Calculated properties

DFT-HSE06 predicts that IrRh2Pt(11-20) (R-3m) (slab thickness = 5.4 Å) (remark: doubtful: it includes the strain energy of another functional's geometry) has a surface energy γ of 2.77 J/m2. DFT-PBEsol gives Y2InSn2(100) (P4/mbm) (slab thickness = 11.6 Å) a surface energy γ of 0.88 J/m2. DFT-PBEsol predicts that Ag4SiSe4(010) (Cm) (slab thickness = 8.8 Å) has a surface energy γ of 0.22 J/m2. DFT-HSE06 gives PdAuSnSb(11-20) (P3m1) (slab thickness = 6.3 Å) (remark: doubtful: it includes the strain energy of another functional's geometry) a surface energy γ of 0.79 J/m2.